Ba2Ta7O9S [I4mm]
functional: r²SCAN
volume: 14.7 Å³ per atom